Formula	Case	Theory	Remark	Quadrupole coupling C_Q of ⁷¹Ga [MHz]
amorphous InGaZnO4 of low density (5.24 g/cm³)	Ga atom (bonded to 4 O at 1.81 to 1.89 Å) (the higher in coupling of 2 such), defect-free, quenched sample 2	HSE06 on r2SCAN geometries	such values missed their lab check; a learned potential made the glass	16.2